Computed values

compound	case	functional	remark	result
La on Ru's site in amorphous Ru46W28N26	mean over sites	r²SCAN	a learned potential made the glass	Bader charge of La 1.29 e; Bader volume of La 17.6 Å³; magnetic moment of La 0 μB; distance from La to its nearest atom 2.40 Å
an adatom of Br on free-standing monolayer 2H-MoTe2	-	HSE06	not checked against measurements	binding energy of the free neutral atom to the sheet (positive if bound) 0.84 eV
gallium zinc oxide (amorphous, 1 Ga per 5 Zn)	Ga atom (with a share of the trapped electrons; neighbours O at 1.89, 1.90 and 1.91 Å; nearest metal Zn at 2.59 Å; 1.6 Å from the defect) at an O vacancy with one H 2.5 Å away (charge -1; as H on metal; the missing O was bonded to 1 Ga and 3 Zn; the metals nearest to the vacant site are Ga at 1.6 Å, Zn at 1.6 Å, Zn at 1.7 Å, Zn at 2.5 Å and Ga at 3.2 Å)	r2SCAN ΔSCF	not checked against measurements; a learned potential made the glass; metals trap two of the electrons, and in HSE06 such forms are almost never as stable as charge +1; without the cell's charged background, about 0.2 eV higher per unit of positive charge	core-level Ga 2p binding-energy shift (relative to its element's mean in the defect-free film) -0.14 eV
the reaction SiI3OC(CH3)(CHC(CH3)(O))* → SiI2OC(CH3)(CHC(CH3)(O))* + I* on Ni/Si-terminated NiSi(010) (axes b < a < c)	-	harmonic transition-state theory on rev-vdW-DF2	this method missed its lab check on barriers; the barrier may be too low, as DFT didn't follow the whole path; it probably has a faster way to split	log10 of the backward rate constant in s⁻¹ (300 °C, per site at unit coverages) -3.4; log10 of the reaction probability per collision from the gas (300 °C) 0.0
hydrogen-passivated Ge(100)-2×1 surface with one hydrogen atom on each dimer atom	etch step (*Ge)2(*GeH)Ge(NH2) + HCl(g) → (*Ge)2GeCl(NH2) + *GeH2 (HCl breaking the Ge-Ge dimer bond), simulation box with 1.28 nm² in-plane area	r2SCAN+rVV10	-	zero-point correction to the transition-state energy (relative to the separated reactants) -0.03 eV; zero-point correction to the reaction energy (from the separated reactants to the product) 0.06 eV
reaction CoCp(CO)2(g) + 2 SiH3N(CH3)2(g) → CoSi2(s) + CpH(g) + 2 HN(CH3)2(g) + 2 CO(g) + 3/2 H2(g)	-	r2SCAN+rVV10//rev-vdW-DF2	this method missed its lab check, putting depositions too far uphill	electronic reaction energy 0.57 eV; reaction free energy with each gas at 1 bar (200 °C) -1.51 eV; reaction free energy with each gas at 1 bar (300 °C) -1.94 eV; reaction free energy with each gas at 1 bar (400 °C) -2.36 eV
gallium(III) nitride	B at the Ga position adjacent to B at the Ga position, charge +1, C1 symmetry, local vibrational mode: the 5th highest of 13 found about its light atoms	r²SCAN	further local modes may be missing; may lie within the host's longitudinal optical band	isotope shift of the harmonic wavenumber (¹⁰B in place of ¹¹B at both of the defect's B) 16.7 cm-1
the aqueous reaction HF + Sc(OH)2(OScCl2(H2O))(H2O) → ScFCl2(H2O) + Sc(OH)3(H2O)	undissociated molecules at 1 mol/L in pure water, no explicit solvent	r2SCAN-D4/SMD//B3LYP-D4	checked against only a few measurements; the continuum hydrates HF too weakly	Gibbs energy of reaction at 25 °C -19.2 kJ/mol